In₆NPSb₄ (space group Pmm2), neutral vacant In site (next to 2 N), 24-atom supercell, referenced to the pure elements by DFT-HSE06 (remark: doubtful: it includes the strain energy of another functional's geometry) → formation energy 2.45 eV